First-principles data

crystal  symmetry  theory  result  lab value
Ba4SrTl2Bi  I4/mcm  r2SCAN+rVV10  mass density 6.27 g/cm3; ΔE vs. competing phases 3 meV atom⁻¹; cohesive energy of the solid 2.94 eV atom⁻¹; total density of states (TDOS) at E_F 0.33 per eV per atom  -
monoclinic LaSSe  C2/m  r²SCAN  mass density 4.93 g/cm3; ΔE vs. competing phases 19 meV atom⁻¹; cohesive energy of the solid 5.22 eV atom⁻¹  -
hexagonal MoN4Si2  P63/mmc  r2SCAN+rVV10  mass density 4.85 g/cm3; cohesive energy of the solid 6.14 eV atom⁻¹  -
γ-lithium iron(III) oxide  I41/amd  PBE+U  mass density 4.23 g/cm3  LiFeO2 (cubic, Fm-3m): density 4.368 g/cm³ (single crystal)
orthorhombic AcCsHgTe3  Cmcm  r²SCAN  mass density 6.14 g/cm3; ΔE vs. competing phases -21 meV atom⁻¹; cohesive energy of the solid 3.20 eV atom⁻¹  -
tetragonal Be2MnNi2  P4mm  r²SCAN  mass density 6.52 g/cm3; cohesive energy of the solid 4.38 eV atom⁻¹; total density of states (TDOS) at E_F 0.49 per eV per atom  -
monoclinic Cl6FeK3Na  C2/m  r2SCAN+U+rVV10  mass density 1.60 g/cm3; ΔE vs. competing phases 120 meV atom⁻¹  Cl6FeK3Na (rinneite, R-3c): density 2.347 g/cm³
hexagonal Be2Co3Zr  P6/mmm  GGA-PBE  mass density 6.93 g/cm3; cohesive energy of the solid 5.11 eV atom⁻¹; total density of states (TDOS) at E_F 1.03 per eV per atom  -
LiScTiO4  P4322  r²SCAN  mass density 3.45 g/cm3; cohesive energy of the solid 6.38 eV atom⁻¹  -
Hf5GeC4  P63/mmc  GGA-PBE  mass density 12.03 g/cm3; ΔE vs. competing phases 1 meV atom⁻¹; cohesive energy of the solid 7.61 eV atom⁻¹; total density of states (TDOS) at E_F 0.24 per eV per atom  -
cubic thallium(I) sulfide  Fd-3m  r2SCAN+rVV10  mass density 8.12 g/cm3; ΔE vs. competing phases 13 meV atom⁻¹; cohesive energy of the solid 3.00 eV atom⁻¹  Tl2S (R-3): cohesive energy 2.52 eV per atom (heats of formation); Tl2S (carlinite, R-3): density 8.39 g/cm³ (single crystal)
CrMnAs  P4/nmm  r²SCAN  mass density 6.25 g/cm3; cohesive energy of the solid 3.49 eV atom⁻¹; total density of states (TDOS) at E_F 0.16 per eV per atom  -
hexagonal As4K4Ra2Sn  P61  r2SCAN+rVV10  mass density 4.34 g/cm3; ΔE vs. competing phases -30 meV atom⁻¹; cohesive energy of the solid 2.89 eV atom⁻¹  -
orthorhombic AcSTe2  Cmcm  r2SCAN+rVV10  mass density 7.03 g/cm3; ΔE vs. competing phases -33 meV atom⁻¹; cohesive energy of the solid 4.48 eV atom⁻¹; total density of states (TDOS) at E_F 0.16 per eV per atom  -
tetragonal Ca2GeN4Si  I-4  r²SCAN  mass density 3.92 g/cm3; ΔE vs. competing phases 4 meV atom⁻¹; cohesive energy of the solid 5.10 eV atom⁻¹  -
tetragonal BBeW  P4/nmm  GGA-PBE  mass density 11.82 g/cm3; ΔE vs. competing phases 10 meV atom⁻¹; cohesive energy of the solid 6.43 eV atom⁻¹; total density of states (TDOS) at E_F 0.27 per eV per atom  -
orthorhombic BaCu2O2  Pna21  r²SCAN  mass density 5.13 g/cm3; cohesive energy of the solid 4.50 eV atom⁻¹  -
NiCrO(AsO4)  C2/c  r²SCAN  mass density 4.85 g/cm3; ΔE vs. competing phases 23 meV atom⁻¹; cohesive energy of the solid 4.79 eV atom⁻¹  -
monoclinic I2N2NbY  C2/m  r2SCAN+rVV10  mass density 5.15 g/cm3; cohesive energy of the solid 5.36 eV atom⁻¹  -
VIr3  I4/mmm  GGA-PBE  mass density 18.47 g/cm3; ΔE vs. competing phases 59 meV atom⁻¹; cohesive energy of the solid 7.30 eV atom⁻¹; total density of states (TDOS) at E_F 0.65 per eV per atom  -
hexagonal Ca2Mo3O8  P63mc  r2SCAN+U  mass density 5.03 g/cm3; ΔE vs. competing phases 135 meV atom⁻¹  -
rhombohedral AuGaO2  R-3m  r2SCAN+rVV10  mass density 10.42 g/cm3; ΔE vs. competing phases 3 meV atom⁻¹; cohesive energy of the solid 4.51 eV atom⁻¹  -
rhombohedral Mn2NiO6Re  R3  r2SCAN+U  mass density 6.82 g/cm3  -
cubic F6LiLuTl2  Fm-3m  r²SCAN  mass density 7.68 g/cm3; ΔE vs. competing phases 33 meV atom⁻¹; cohesive energy of the solid 4.63 eV atom⁻¹  -